First-principles data

tetragonal CaCeO2Te [I4mm]
functional: r2SCAN shifted to the HSE06 gap + SOC
n∞: 3.28
electronic contribution to the dielectric constant: 10.8
589 nm refractive index: 2.36
optical anisotropy Δn in the long-wavelength limit: 0.713
double refraction for 589 nm light: 0.652
direct absorption onset at α = 1 μm⁻¹: 0.89 eV